{"compound": "bare tungsten(110)", "system": "reaction Y(MeCp)3 → C18H20Y* + H* (by C-H scission; Y(MeCp)3 = tris(methylcyclopentadienyl)yttrium), supercell area of 1.13 nm²", "method": "r2SCAN+rVV10", "remark": "this method missed its lab check on barriers; crowded by its periodic images", "ΔETS (vs. separated reactants) [eV]": -3.78}
{"compound": "clean amorphous HfO2", "system": "reaction Ru(tmm)(CO)3 → RuC7H6O3* (in which its C bonds to the surface's O; Ru(tmm)(CO)3 = tricarbonyl(trimethylenemethane)ruthenium), supercell area of 1.19 nm²", "method": "ωB97M-V//r2SCAN+rVV10", "remark": "r2SCAN+rVV10 missed its lab check on barriers; one patch of a glass that a learned potential made", "ΔETS (vs. separated reactants) [eV]": -0.78}
{"compound": "bare copper(111)", "system": "reaction Hf(MeCp)2Me2 → Hf(MeCp)2Me* + Me* (Hf(MeCp)2Me2 = dimethylbis(methylcyclopentadienyl)hafnium) at a full inhibitor layer of butanethiol (bound by BuSH → C4H9S* + ½ H2; 6.1 per nm²), less one molecule per cell,, supercell area of 1.48 nm²", "method": "r2SCAN+rVV10", "remark": "not checked against measurements; a higher saddle may lie on the way; a surface atom is drawn up, over an unknown barrier; from a constrained structure, not a true saddle; its electronic state is in doubt; the inhibitors move aside, over an unknown barrier", "ΔETS (vs. separated reactants) [eV]": 2.80, "ΔE‡ (from the adsorbed state) [eV]": 3.47, "transition-state energy difference between the inhibited and uninhibited surfaces (inhibited − uninhibited, each at its best site) [eV]": 3.27}
{"compound": "amorphous SiO2 with 4.1 OH per nm²", "system": "reaction O-[C5H10F3Si]* + MoCl5 → O-MoCl4* + [C5H10F3Si]Cl at a full inhibitor layer of (dimethylamino)dimethyl(3,3,3-trifluoropropyl)silane (bound by SiMe2(C2H4CF3)(NMe2) + H* → SiC5H10F3* + C2H7N; 2.1 per nm²), less one molecule per cell,, 1.45 nm² cell", "method": "HSE06-D3(BJ)//r2SCAN+rVV10", "remark": "not checked against measurements; one patch of a glass that a learned potential made; the slab has a lower form", "ΔETS (vs. separated reactants) [eV]": 1.46, "ΔE‡ (from the adsorbed state) [eV]": 2.42, "reaction energy from the separated reactants to the adsorbed products [eV]": 0.23, "E(separated products) − E(separated reactants) [eV]": -0.12}